Simulation summary

* PScTi [No. 129]: PBEsol (remark: without LO-TO splitting) top zone-centre optical mode 369 1/cm